First-principles data

r2SCAN+rVV10 run on cesium tetraiodocadmate in C2221 finished: calculated density = 4.36 g/cc, energy relative to the most stable decomposition products = 21 meV per atom, energy of cohesion = 2.57 eV/atom
r2SCAN meta-GGA run on CoScGe in Pnma finished: calculated density = 6.45 g/cc, electronic DOS g(E_F) = 0.39 per eV per atom
r2SCAN meta-GGA run on NaCl-type gadolinium nitride finished: calculated density = 9.24 g/cc, energy of cohesion = 6.18 eV/atom, electronic DOS g(E_F) = 0.029 per eV per atom [experiment: density 9.1 g/cm³ (NaCl type)]
r2SCAN meta-GGA run on Ba3La2Al2O11 in I4/mmm finished: calculated density = 6.12 g/cc, energy of cohesion = 5.89 eV/atom
r2SCAN+U run on Co2CsO4 in I-4 finished: calculated density = 3.87 g/cc
r2SCAN meta-GGA run on barium sulfate in I41/amd finished: calculated density = 4.48 g/cc, energy of cohesion = 5.14 eV/atom [experiment: BaSO4 (Pnma): cohesive energy 2929 kJ/mol (298 K, standard enthalpy of atomisation); BaSO4 (orthorhombic, Pnma): density 4.5 g/cm³ (298 K)]
r2SCAN+rVV10 run on LuNaTe2 in I41/amd finished: calculated density = 6.39 g/cc, energy relative to the most stable decomposition products = 57 meV per atom, energy of cohesion = 4.12 eV/atom
r2SCAN meta-GGA run on SnAuMgLi in F-43m finished: calculated density = 7.75 g/cc, energy of cohesion = 2.86 eV/atom, electronic DOS g(E_F) = 0.30 per eV per atom